Simulation summary

CaAuAs (space group P6₃/mmc, #194) | PET-OMat-S (machine-learned potential) | lowest zone-center optical phonon frequency (negative if imaginary) -27.08 1/cm
rock-salt TiC (space group Fm-3m), -0.75% biaxial strain in the (001) plane | PET-OMat-S (machine-learned potential) | lowest zone-center optical phonon frequency (negative if imaginary) 463.0 1/cm
CuPt-ordered InGaAs₂, -1.5% biaxial strain in the (0001) plane, other dimensions held | DFT (PBEsol) | lowest zone-center optical phonon frequency (negative if imaginary) 44.64 1/cm
Ti2Ag (space group I4/mmm), at 1.5 GPa | DFT (PBEsol) | lowest zone-center optical phonon frequency (negative if imaginary) 133.7 1/cm